With r²SCAN, we obtain for the (100) surface of La3Bi3O11 in Pn-3 (remark: perhaps lowered by a distortion) an E_surf of 0.5 J/m^2.